Computed values

Σ7 (0001) twist grain boundary in hcp Ti by RPBE (remark: the same calculation in r2SCAN missed its lab check) => E_GB 0.355 J m-2
the asymmetric 33.6° grain boundary (-2 -13 5)/(-3 -3 2) (Σ33) in L12 Zr3Al by GGA-PBEsol (remark: not checked against measurements; a lower structure may exist; may depend on the cell's size) => E_GB 1.02 J m-2